DFT results

[LDA] hexagonal La2O3 (P-3m1), neutral F interstitial, 30-atom cell (remark: doubtful: the moment doesn't fit the electron count, so bands are partly filled on this k-mesh): computed widest gap near the Fermi level = 3.932 eV, computed gap between filled and empty levels = 0.000 eV; vs observed: undoped La2O3 (P-3m1): band gap 6.0 eV
[vdW-DF2] TiSi2-type TiGe2, (010) facet, 8.5 Å thick film (remark: doubtful: it includes the strain energy of another functional's geometry): surface energy = 0.71 J/m²